We ran transition-state theory on rev-vdW-DF2//r2SCAN+rVV10 on the reaction O-H* + MoF6 → O-MoF5* + HF at a full inhibitor layer of butylphosphonic acid (bound by BuPO3H2 + OH* → PC4H10O3* + H2O; 3.4 per nm²), less one molecule per cell, on amorphous SiO2 with 4.1 OH per nm² (1.45 nm² cell, gas at 10 Pa) (remark: not checked against measurements; an unconfirmed saddle; one patch of a glass that a learned potential made; the separated products may be too high; the slab has a lower form; with estimated vibrations) and found that its common logarithm of the net per-site reaction rate in s⁻¹ at 250 °C, competition from other reactions ignored is -7.4, its common logarithm of the net per-site reaction rate in s⁻¹ at 400 °C, competition from other reactions ignored is -6.0 and its common logarithm of the net per-site reaction rate in s⁻¹ at 550 °C, competition from other reactions ignored is -5.0.
When the reaction [C4H10O3Si]H* + HfCp(NMe2)3 → [C4H10O3Si]Hf(C5H5)(NMe2)2* + HNMe2 (HfCp(NMe2)3 = (cyclopentadienyl)tris(dimethylamido)hafnium) at a full inhibitor layer of butyltrihydroxysilane (bound by Si(nBu)(OH)3 + NH2* → SiC4H11O3* + NH3; 3.4 per nm²), less one molecule per cell, on a-Si₃N₄ surface bearing 4.3 NH₂ groups and 4.3 NH groups per nm² (1.16 nm² surface unit cell, gas-phase pressure of 10 Pa) is calculated with transition-state theory on optB88-vdW//r2SCAN+rVV10 (remark: not checked against measurements; its edge-sharing tetrahedra may be unusually reactive; one patch of a glass that a learned potential made; the reference layer relaxed to a lower form; the slab has a lower form; with estimated vibrations), the common logarithm of the net per-site reaction rate in s⁻¹ at 150 °C, competition from other reactions ignored is 4.1, the common logarithm of the net per-site reaction rate in s⁻¹ at 250 °C, competition from other reactions ignored is 4.1 and the common logarithm of the net per-site reaction rate in s⁻¹ at 350 °C, competition from other reactions ignored is 4.0.
When the reaction HexSH → C6H13S* + H* (by S-H scission, with the H going to the surface's N; HexSH = hexanethiol) on clean TiN(100) (1.16 nm² surface unit cell, gas-phase pressure of 10 Pa) is calculated with transition-state theory on r2SCAN+rVV10 (remark: this method missed its lab check on sticking probabilities; crowded by its periodic images; the product can fall back, so it assumes a further step that takes 1 s), the common logarithm of the net per-site reaction rate in s⁻¹ at 150 °C, competition from other reactions ignored is 0.5, the common logarithm of the net per-site reaction rate in s⁻¹ at 250 °C, competition from other reactions ignored is -2.0, the common logarithm of the net per-site reaction rate in s⁻¹ at 350 °C, competition from other reactions ignored is -4.0 and the common logarithm of the net per-site reaction rate in s⁻¹ at 450 °C, competition from other reactions ignored is -5.5.
We ran transition-state theory on optB88-vdW//r2SCAN+rVV10 on the reaction MoO2Cl2 → MoO2Cl* + Cl* on amorphous HfO2 with 6.7 OH per nm² (1.19 nm² cell, gas at 10 Pa) (remark: r2SCAN+rVV10 missed its lab check on sticking probabilities; a higher saddle may lie on the way; one patch of a glass that a learned potential made; other bonds change too; the product can fall back, so it assumes a further step that takes 1 s; the saddle may be that of another motion) and found that its common logarithm of the net per-site reaction rate in s⁻¹ at 150 °C, competition from other reactions ignored is 0.2, its common logarithm of the net per-site reaction rate in s⁻¹ at 250 °C, competition from other reactions ignored is 0.2, its common logarithm of the net per-site reaction rate in s⁻¹ at 350 °C, competition from other reactions ignored is -1.0 and its common logarithm of the net per-site reaction rate in s⁻¹ at 450 °C, competition from other reactions ignored is -2.8.
We ran transition-state theory on r2SCAN+rVV10 on the reaction SiH(NMe2)3 → Si(NMe2)3* + H* (SiH(NMe2)3 = tris(dimethylamino)silane) on clean (111) facet of Cu (0.88 nm² surface unit cell, gas-phase pressure of 10 Pa) (remark: this method missed its lab check on sticking probabilities; assumes that the H is carried off) and found that its common logarithm of the net per-site reaction rate in s⁻¹ at 150 °C, competition from other reactions ignored is 4.3, its common logarithm of the net per-site reaction rate in s⁻¹ at 250 °C, competition from other reactions ignored is 4.3, its common logarithm of the net per-site reaction rate in s⁻¹ at 350 °C, competition from other reactions ignored is 4.2 and its common logarithm of the net per-site reaction rate in s⁻¹ at 450 °C, competition from other reactions ignored is 4.1.
We ran transition-state theory on optB88-vdW//r2SCAN+rVV10 on the reaction HfCl4 → HfCl4* (between the inhibitors) at a full inhibitor layer of butyl(dimethylamino)dimethylsilane (bound by SiMe2(nBu)(NMe2) → SiC8H20N* + ½ H2; 2.0 per nm²), less one molecule per cell, on clean (110) facet of W (1.48 nm² surface unit cell, gas-phase pressure of 10 Pa) (remark: not checked against measurements; from a constrained structure, not a true saddle; the top may be a constrained point on the way into the layer; with estimated vibrations) and found that its common logarithm of the net per-site reaction rate in s⁻¹ at 150 °C, competition from other reactions ignored is 4.1, its common logarithm of the net per-site reaction rate in s⁻¹ at 250 °C, competition from other reactions ignored is 3.7 and its common logarithm of the net per-site reaction rate in s⁻¹ at 350 °C, competition from other reactions ignored is 3.1.
We ran transition-state theory on r2SCAN+rVV10 on the reaction O-H* + Mo(NMe2)4 → O-Mo(NMe2)3* + HNMe2 (Mo(NMe2)4 = tetrakis(dimethylamido)molybdenum) at a full inhibitor layer of acetylacetone (enol) (bound by Hacac + OH* → C5H7O2* + H2O; 3.6 per nm²) on OH-terminated amorphous Al₂O₃ (7.2 OH nm⁻²) (1.11 nm² surface unit cell, gas-phase pressure of 10 Pa) (remark: not checked against measurements; a surface atom is drawn up, over an unknown barrier; an unconfirmed saddle; one patch of a glass that a learned potential made; the slab has a lower form; with estimated vibrations) and found that its common logarithm of the net per-site reaction rate in s⁻¹ at 150 °C, competition from other reactions ignored is -35.6, its common logarithm of the net per-site reaction rate in s⁻¹ at 250 °C, competition from other reactions ignored is -29.8 and its common logarithm of the net per-site reaction rate in s⁻¹ at 350 °C, competition from other reactions ignored is -25.9.
We ran transition-state theory on r2SCAN+rVV10 on the reaction [C5H6O2]H* + Hf(MeCp)2Me(OMe) → [C5H6O2]Hf(MeCp)2(OMe)* + CH4 (Hf(MeCp)2Me(OMe) = methoxo(methyl)bis(methylcyclopentadienyl)hafnium) at a full inhibitor layer of acetylacetone (enol) (bound by Hacac → C5H7O2* + ½ H2; 2.5 per nm²) on bare Ru(0001) (1.57 nm² cell, gas at 10 Pa) (remark: not checked against measurements; with estimated vibrations) and found that its common logarithm of the net per-site reaction rate in s⁻¹ at 150 °C, competition from other reactions ignored is -7.5, its common logarithm of the net per-site reaction rate in s⁻¹ at 250 °C, competition from other reactions ignored is -6.9 and its common logarithm of the net per-site reaction rate in s⁻¹ at 350 °C, competition from other reactions ignored is -6.5.
When the reaction Mo(NtBu)2(NMe2)2 → Mo(NtBu)2(NMe2)* + NMe2* (Mo(NtBu)2(NMe2)2 = bis(tert-butylimido)bis(dimethylamido)molybdenum) at a full inhibitor layer of butylphosphonic acid (bound by BuPO3H2 → PC4H10O3* + ½ H2; 5.9 per nm²), less one molecule per cell, on clean (110) facet of Mo (1.54 nm² surface unit cell, gas-phase pressure of 10 Pa) is calculated with transition-state theory on rev-vdW-DF2//r2SCAN+rVV10 (remark: not checked against measurements; a surface atom is drawn up, over an unknown barrier; from a constrained structure, not a true saddle; its electronic state is in doubt; the final products' energy is unknown; the inhibitors move aside, over an unknown barrier; the reference layer relaxed to a lower form; the top may be a constrained point on the way into the layer; with estimated vibrations), the common logarithm of the net per-site reaction rate in s⁻¹ at 150 °C, competition from other reactions ignored is -101.9, the common logarithm of the net per-site reaction rate in s⁻¹ at 250 °C, competition from other reactions ignored is -83.6 and the common logarithm of the net per-site reaction rate in s⁻¹ at 350 °C, competition from other reactions ignored is -71.2.